gas-phase dissociative electron attachment e⁻ + GeH2(NHMe2) → GeH(NHMe2) + H⁻ / CCSD(T)//ωB97X-D3(BJ) (remark: not checked against measurements) / thermochemical reaction threshold ΔE(0 K): 2.33 eV
baddeleyite-type hafnia, Hf-site vacancy neighboring an interstitial H atom, in its lowest form at each charge / HSE (remark: not checked against measurements) / minimum eigenvalue of the elastic dipole tensor P(q = -3), electron chemical potential at the VBM (positive for a defect that expands the host): 1.9 eV / middle eigenvalue of the elastic dipole tensor, charge state -3, EF at the valence band maximum (positive for lattice expansion): 4.1 eV / maximum principal elastic dipole, charge -3, EF − E_VBM = 0 (positive for expansion): 16.8 eV
bare ruthenium(0001), dicarbonyl(cyclopentadienyl)cobalt adsorbed on a full inhibitor layer of aniline (bound by aniline → C6H6N* + ½ H2; 1.9 per nm²), 1.57 nm² cell, gas at 10 Pa / transition-state theory on r2SCAN+rVV10 (remark: not checked against measurements; with estimated vibrations) / log10(equilibrium coverage) of the molecularly adsorbed species at 250 °C, as a fraction of sites and with reactions neglected: 0.0
tetragonal (P42/nmc) Hf0.5Zr0.5O2 with Ga on 12.5% of the cation sites and compensating vacancies on 3.12% of the O sites, clamped to the polar phase's (001) plane at +2% biaxial strain, in its own lowest orientation, one quasi-random Hf14Zr14Ga4O62 cell / DFT-LDA (remark: the same calculation in r2SCAN+rVV10 missed its lab check; the tetragonal cell is distorted, and is tetragonal only on average) / ⟨ε^S⟩, static relative permittivity: 26.6 / static ε^S33 in the film frame, with the fourfold axis in the film plane: 28.5 / lowest principal low-frequency permittivity at constant strain, electronic plus ionic: 20.2 / intermediate principal low-frequency dielectric constant at constant strain, ionic plus electronic: 28.1 / highest principal static relative permittivity at constant strain: 31.5
the aqueous oxidation of the Si-Si bond of SiH2(OH)-SiH2PH2 (a cluster model of phosphorus-doped silicon) by peracetic acid, 3 further explicit waters, etchant at 1 mol/L, multistep oxidation / ωB97M-V/SMD//B3LYP-D4 (remark: this method missed its lab check) / gas-phase ΔEel part of the activation Gibbs energy at 25 °C: 15.8 kJ mol⁻¹ / continuum solvation contribution to the Gibbs energy of activation at 25 °C: 1.2 kJ mol⁻¹ / ΔZPE term of the free-energy barrier ΔG‡ at 25 °C: 7.7 kJ mol⁻¹ / thermal enthalpy contribution to the Gibbs free energy of activation at 25 °C: -4.1 kJ mol⁻¹ / −TΔS contribution to ΔG‡ at 25 °C: 63.0 kJ mol⁻¹
reaction of adsorbed SiF with adsorbed H to form adsorbed HF and adsorbed Si on molybdenum (110) / rev-vdW-DF2 / TS F···Si distance (bond cleavage): 2.01 Å / TS F···H distance (bond formation): 1.16 Å / TS imaginary mode frequency with a frozen slab (absolute value): 951 cm^-1 / q_Bader(ads) at the TS: -0.34 e / E_ZPE(TS) − E_ZPE(IS): -0.10 eV
the reaction AlCpI2* → AlI2* + (Cp)* on Al-terminated θ-CuAl2(001) / rev-vdW-DF2 (remark: this method missed its lab check) / ETS relative to the gas-phase reactant: -1.66 eV
amorphous mixed oxide of indium, gallium and zinc in the atomic proportions 2:2:1, Ga atom (bonded to 4 O; 3.90 Å from the defect) at interstitial H (charge -1; as H on metal; nearest metals In at 1.8 Å, In at 1.9 Å, Ga at 2.7 Å, Ga at 3.2 Å and In at 3.4 Å) / r²SCAN (remark: such values missed their lab check; a learned potential made the glass; usually not the lowest form at this charge) / ⁷¹Ga QCC (C_Q): -18.9 MHz / quadrupolar asymmetry parameter ηQ: 0.78